DFT results

wurtzite GaN, complex formed by boron on the gallium site and manganese on the gallium site (B_{Ga}–Mn_{Ga}), charge 0, spin 2, about C1 symmetry, nucleus: Ga with 4 N at 1.93 to 1.99 Å, 3.12 Å from the atom with the most spin / HSE06 hybrid DFT (remark: the isotropic part lacks core polarization) / principal ⁶⁹Ga hyperfine value (smallest in size): 10.7 MHz / principal ⁶⁹Ga hyperfine value (middle in size): 11.6 MHz / principal ⁶⁹Ga hyperfine value (largest in size): 14.3 MHz
monoclinic Ga₂O₃, complex formed by lithium on the gallium site and zirconium on the gallium site (Li_{Ga}–Zr_{Ga}), charge +1, spin 1, on the Ga site with 4 O at a mean 1.84 Å and the Ga site with 6 O at a mean 2.00 Å, about C1 symmetry, nucleus: Ga with 6 O at 1.93 to 2.06 Å, 2.01 Å from the atom with the most spin / r2SCAN on HSE06 geometries (remark: the isotropic part lacks core polarization; in a test radical the isotropic part was over 25% off the all-electron value) / isotropic ⁶⁹Ga hyperfine coupling a: -34.9 MHz / axial ⁶⁹Ga hyperfine coupling b (A∥ = a + 2b): -0.58 MHz